Simulation summary

According to r2SCAN+U+rVV10 shifted to the HSE06 gap, CsInVCl6 (space group P312) has a refractive index at 589 nm (across c) of 1.76 and a refractive index at 589 nm (along c) of 1.71.
According to r2SCAN meta-GGA, tetragonal Mn2WGe (space group I4/mmm) has a resistivity times mean free path along worst axis of 18.7 ×10⁻¹⁶ Ω m².
At the r2SCAN+U level, orthorhombic Li3MnO4 (space group Pmn2_1) shows an elastic constant (C11) of 119 GPa, an elastic constant (C12) of 54.2 GPa, an elastic constant (C13) of 46.6 GPa, an elastic constant (C22) of 120 GPa, an elastic constant (C23) of 44.5 GPa and an elastic constant (C33) of 107 GPa.
According to r2SCAN with spin–orbit coupling, monoclinic C10H18P2Pb (space group C2/c) has a r2SCAN gap with the coupling of 2.01 eV.